compound	space group	theory	result
Na₂KPSe₄	P4̄2₁c	r2SCAN+rVV10	density-of-states mass of conduction electrons 0.60 m_0; conduction band effective density of states Nc at room temperature 1.2e+19 cm^-3; energy offset of the second conduction band from the first 0.98 eV; valence-band hole effective mass 1.7 m_0; effective hole mass for density of states calculations 1.6 m_0; valence-band effective DOS at room temperature 5.1e+19 cm^-3
SnLaF₇	P2₁	r2SCAN	density-of-states mass of conduction electrons 0.94 m_0; conduction band effective density of states Nc at room temperature 2.3e+19 cm^-3; energy offset of the second conduction band from the first 0.39 eV; valence-band hole effective mass 22 m_0; effective hole mass for density of states calculations 18 m_0; valence-band effective DOS at room temperature 1.9e+21 cm^-3
Cs2NaSmF6	Fm-3m	r2SCAN	density-of-states mass of conduction electrons 0.46 m_0; conduction band effective density of states Nc at room temperature 7.9e+18 cm^-3; energy offset of the second conduction band from the first 0.71 eV; valence-band hole effective mass 14 m_0; effective hole mass for density of states calculations 40 m_0; valence-band effective DOS at room temperature 6.4e+21 cm^-3
C14H14N4O7	P21	r2SCAN+rVV10	density-of-states mass of conduction electrons 4.2 m_0; conduction band effective density of states Nc at room temperature 2.1e+20 cm^-3; energy offset of the second conduction band from the first 0.13 eV; valence-band hole effective mass 3.7 m_0; effective hole mass for density of states calculations 3.5 m_0; valence-band effective DOS at room temperature 1.7e+20 cm^-3
BaSn(PO4)2	P-3	r2SCAN	density-of-states mass of conduction electrons 0.65 m_0; conduction band effective density of states Nc at room temperature 1.3e+19 cm^-3; energy offset of the second conduction band from the first 2.90 eV; valence-band hole effective mass 2.2 m_0; effective hole mass for density of states calculations 3.9 m_0; valence-band effective DOS at room temperature 2e+20 cm^-3
Ru₂NiBa₃O₉	P3̄m1	r2SCAN+U	density-of-states mass of conduction electrons 8.6 m_0; conduction band effective density of states Nc at room temperature 6.3e+20 cm^-3; ΔE to next CB (same spin) 0.03 eV; valence-band hole effective mass 4.9 m_0; effective hole mass for density of states calculations 11 m_0; valence-band effective DOS at room temperature 9.6e+20 cm^-3
Na2RaCoV2O8	P-3	r2SCAN+U	density-of-states mass of conduction electrons 2.1 m_0; conduction band effective density of states Nc at room temperature 7.6e+19 cm^-3; ΔE to next CB (same spin) 0.43 eV; energy separation to the opposite-spin conduction band minimum 0.43 eV; valence-band hole effective mass 4.0 m_0; effective hole mass for density of states calculations 2.6 m_0
C6H6MnO6S	Pnma	r2SCAN+rVV10	density-of-states mass of conduction electrons 4.4 m_0; conduction band effective density of states Nc at room temperature 2.4e+20 cm^-3; ΔE to next CB (same spin) 0.00 eV; effective hole mass for density of states calculations 18 m_0; valence-band effective DOS at room temperature 2e+21 cm^-3; separation of the two highest valence bands in the VBM spin channel 0.00 eV